tetragonal ordered Ta0.8Nb0.2W [P4/mmm] / AM05 / near-Fermi-level density of states (DOS, window half-width ≈ 0.2 eV): 0.703 states/eV per atom
hexagonal YZnGa [P63mc] / r2SCAN meta-GGA / near-Fermi-level density of states (DOS, window half-width ≈ 0.2 eV): 0.139 states/eV per atom
rhombohedral Ta2VCo3 [R-3m] / HSE06 hybrid DFT / single-crystal elastic constant C33: 494.3 GPa / single-crystal elastic constant C44: 89.09 GPa / maximum phonon frequency at Γ (simulation cell): 357.3 cm^-1 / Poisson's ratio ν_H in the Hill approximation: 0.291 / longitudinal sound speed in the polycrystalline material: 5.833 km s⁻¹ / transverse wave speed c_T in a polycrystalline solid: 3.169 km s⁻¹
tetragonal CaSiN2 [I-42d] / HSE06 hybrid DFT / computed energy band gap: 5.4 eV; vs experiment: CaSiN2 (orthorhombic, Pbca): optical gap 4.16 eV (approximate value, diffuse reflection spectrum)
CsAcSeTe [R3m], -0.8% uniaxial strain along [0001] / DFT (PBEsol) (remark: without LO-TO splitting) / highest Γ-point phonon frequency: 129 cm^-1
monoclinic Sb2Se2BrCl [Pm] / r²SCAN+D3(BJ) / maximum phonon frequency at Γ (simulation cell): 220.2 cm^-1 / formation energy referenced to the P3m1 phases of SbSeCl and SbSeBr: 1.246 meV per atom
Sc5Ga3N8 [Pmmm] / DFT (PBEsol) (remark: without LO-TO splitting) / highest Γ-point phonon frequency: 679 cm^-1
tetragonal MgPtPd2 [P4/mmm], (001) plane strained biaxially by +1% / HSE12s / lowest optical phonon frequency at Γ (imaginary shown as negative): 116.0 cm^-1
tetragonal Zr3Pt4Sb4 [I-42m] / HISS / computed energy band gap: 1.7 eV
ScSn2NbO6 [Amm2] / LMBJ (remark: doubtful) / conduction-band effective mass: 1.15 m0
tetragonal ZrTiCu2Si4 [P4mm] / r²SCAN+SOC / mean atomic volume: 15 Å³ per atom
tetragonal Al2CO [I-42d] / r2SCAN meta-GGA (remark: without LO-TO splitting) / highest Γ-point phonon frequency: 830 cm^-1